## GaN:Be,Zr (25 and 25 cat%, respectively), layered hexagonal structure with the layers fixed flat, stress-free, one quasi-random Ga24Be12Zr12N48 cell
r2SCAN meta-GGA results
remark: not checked against measurements
cell length a: 3.317 angstrom
unit-cell dimension along the c axis: 4.776 angstrom

## zinc blende Al0.67Sc0.33N with C on 2.08% of the anion sites and O on 2.08% of the anion sites, stress-free, one quasi-random Al32Sc16CN46O cell
DFT (PBEsol) results
remark: not checked against measurements
cell length a: 4.535 angstrom

## GaN:Mg (layered hexagonal, planarity enforced, Mg = 18.8% of cations, compensating V_N = 6.25% of N sites), stress-free, one quasi-random Ga39Mg9N45 cell
r2SCAN+rVV10 results
remark: not checked against measurements
cell length a: 3.377 angstrom
unit-cell dimension along the c axis: 4.546 angstrom

## polar orthorhombic (Pca21) Hf0.5Zr0.5O2 with N on 3.12% of the anion sites and compensating vacancies on 1.56% of the O sites, (111) film at +2% biaxial strain, one quasi-random Hf16Zr16O61N2 cell
r2SCAN+rVV10 results
remark: not checked against measurements
cell length a: 5.302 angstrom
b-axis lattice constant: 5.085 angstrom
unit-cell dimension along the c axis: 5.110 angstrom

## Ca-substituted wurtzite ZnO (25% cation-site substitution), (0001) film at +3% biaxial strain, one quasi-random Zn36Ca12O48 cell
r2SCAN+rVV10 results
remark: not checked against measurements
cell length a: 3.472 angstrom
unit-cell dimension along the c axis: 4.972 angstrom

## GaN:Be,Ge (16.7 and 16.7 cat%, respectively), layered hexagonal structure with the layers fixed flat, stress-free, one quasi-random Ga32Be8Ge8N48 cell
DFT-LDA results
remark: not checked against measurements
cell length a: 3.187 angstrom
unit-cell dimension along the c axis: 4.735 angstrom

## superlattice of alternating (100) layers of anatase TiO2 and SiO2, 3 and 1 cation planes in turn, stress-free, space group Pmma, the ideal anatase cell's axes
DFT-LDA results
remark: not checked against measurements
a-axis length: 3.664 angstrom
b-axis length: 3.696 angstrom
length of lattice vector c: 9.230 angstrom
V per formula unit: 31.25 Å³

## tungsten carbide WC (P-6m2), WC-type structure, under a constant hydrostatic tension of 2 GPa
RPBE results
cell length a: 2.939 angstrom
length of lattice vector c: 2.861 angstrom
experiment: WC (WC type, P-6m2) at ambient pressure: a = 2.9, c = 2.828 Å

## polar orthorhombic (Pca21) ZrO2 with Sr on 6.25% of the cation sites and Ta on 12.5% of the cation sites, stress-free, one quasi-random Zr26Ta4Sr2O64 cell
DFT-LDA results
remark: not checked against measurements
cell length a: 5.217 angstrom
b-axis lattice constant: 5.025 angstrom
unit-cell dimension along the c axis: 5.071 angstrom

## anatase cell of 16 TiO2 units in which scandium replaces 1 of the titanium atoms and chlorine replaces 1 of the oxygen atoms, lowest arrangement found, stress-free, space group Pm, the ideal anatase cell's axes a ≤ b
DFT (PBEsol) results
remark: not checked against measurements
a-axis length: 3.784 angstrom
b-axis length: 3.828 angstrom
length of lattice vector c: 9.620 angstrom
V per formula unit: 34.84 Å³
largest absolute difference between a cell angle and 90°: 0.3 degrees

## rock-salt MgO with 8 Be for Mg in 16 formula units, lowest arrangement found, stress-free, space group I41/a, pseudocubic axes a ≤ b ≤ c
r2SCAN+rVV10 results
remark: not checked against measurements; the rock-salt cell is probably only metastable; the rock-salt cell is far from its ideal form
a-axis length: 3.963 angstrom
b-axis length: 4.281 angstrom
length of lattice vector c: 4.281 angstrom
V per formula unit: 18.15 Å³

## rutile TiO2 with 2 In for Ti and 2 interstitial H in 8 formula units, lowest arrangement found, stress-free, space group Pm, the ideal rutile cell's axes a ≤ b
DFT (PBEsol) results
remark: not checked against measurements
a-axis length: 4.564 angstrom
b-axis length: 4.835 angstrom
length of lattice vector c: 3.047 angstrom
V per formula unit: 33.57 Å³
largest absolute difference between a cell angle and 90°: 2.9 degrees